- Mo(110) with half a monolayer of O adsorbed at three-fold hollows in a (2×1) pattern, surface Mo atom (bonded to 2 O and 10 Mo, and to Cl of the adsorbate; 1.1 Å below the adsorbate-free surface's top heavy atom) beside intact adsorbed AlMe2Cl, coverage 0.89 per nm²: r²SCAN ΔSCF on r²SCAN+rVV10 geometries (remark: its lab check passed, but had no case like this; at best metastable, as a reacted form is lower) binding energy of the Mo 3d5/2 photoemission line (zero at the Fermi level, calibrated using one measured line) 228.33 eV, ΔBE(Mo 3d5/2) vs. the substrate peak 0.43 eV, initial-state Mo 3d5/2 chemical shift referenced to the substrate signal 0.53 eV, ΔBE_final(Mo 3d5/2) vs. substrate peak -0.10 eV